Simulation summary

| compound | system | functional | remark | energy released on adsorbing a free atom from vacuum (positive if exothermic) [eV] |
|---|---|---|---|---|
| a single Bi adatom on Ag(111) | unreacted with the surface | r²SCAN+rVV10 | this method missed its lab check | 2.43 |
| isolated Co atom on a single MoTe2 layer | unreacted with the surface | HSE06+D3(BJ)//r²SCAN+rVV10 | the same calculation in r2SCAN+rVV10 missed its lab check; an atom lies within the surface | 2.50 |
| single Cu adatom on bare C54-TiSi2(001) | including any reaction with the surface | r²SCAN+rVV10 | this method missed its lab check; may include a change of the surface itself; it reacts with the surface, and a lower structure may well be missing; the thin slab distorts; the surface is metastable, as it has a lower form | 5.06 |
| Rh monomer on bare IrO2(110) | unreacted with the surface | PBEsol | the same calculation in r2SCAN+rVV10 missed its lab check; the thin slab distorts | 4.28 |
| single Pd adatom on β-Si3N4(10-10) with 4.5 NH2 and 4.5 NH per nm² | unreacted with the surface | HSE06+D3(BJ)//r²SCAN+rVV10 | the same calculation in r2SCAN+rVV10 missed its lab check; may include a change of the surface itself | 1.59 |
| a single Nb adatom on bare Si(100), with buckled dimers (p(2×2)) | unreacted with the surface | r²SCAN+rVV10 | this method missed its lab check; the intact adatom is only metastable | 5.75 |
| isolated Mo adatom on clean m-ZrO2(-111) | unreacted with the surface | r²SCAN+rVV10 | this method missed its lab check; rests on an intact structure that is metastable against reacting with the surface | 1.28 |
| isolated Fe adatom on a 1T-PtSe2 monolayer | unreacted with the surface | r²SCAN+rVV10 | this method missed its lab check; rests on an intact structure that is metastable against reacting with the surface | 2.18 |
| single Rh adatom on hydroxylated monoclinic HfO2(-111), with 2.3 terminal OH and 2.3 bridging OH per nm² | unreacted with the surface | r²SCAN+rVV10 | this method missed its lab check; may include a change of the surface itself | 2.85 |
| single Sn adatom on α-cristobalite SiO2(101) with 2.4 OSiMe3 and 2.4 OH per nm² | unreacted with the surface | rev-vdW-DF2 | the same calculation in r2SCAN+rVV10 missed its lab check; an atom lies within the surface; the program warned about an electronic state | 0.61 |